Simulation summary

Calculations on the complex formed by Mg at the Ga position and Mn at the Ga position in wurtzite gallium(III) nitride (charge 0, spin 3/2, about Cs symmetry, nucleus: Mn with 4 N at 1.81 to 1.94 Å, part of the defect and with the most spin) with DD-PBE0 on HSE06 geometries (remark: not checked against measurements) yield a ⁵⁵Mn quadrupole coupling constant C_Q of 72.1 MHz.